First-principles data

With PBEsol, we obtain for the band of the torsion of OH bonded to Hf (mixed with the motion of the slab's own bonds; one mode per cell) at the reacting site after the step O-Hf(C5H5)2Cl* + H2O → O-Hf(C5H5)2(OH)* + HCl (earlier: HfCp2Cl2 binds at O-H and loses Cl as HCl) on alpha-cristobalite SiO2 (101) surface carrying 4.9 × 10¹⁴ single silanols/cm² (simulation cell of 1.6 nm²) (remark: not checked against measurements; another conformer than in r2SCAN+rVV10; the product may have lower forms; less sure, as it couples to atoms that were held) a per-cell infrared absorption intensity for light polarized normal to the surface of 19 km/mol.
Calculations on the band of the antisymmetric Ge-H stretch of GeH3 bonded to Ge (2 modes per cell) at the reacting site after the step Ge2H6(g) → Ge2H5* + H* (at the two atoms of one dimer (bare Ge and bare Ge)) on otherwise H-terminated Si(001)-2×1 (simulation cell of 2.4 nm²) with PBEsol (remark: not checked against measurements; the product may have lower forms) yield a per-cell infrared absorption intensity for light polarized normal to the surface of 65 km/mol.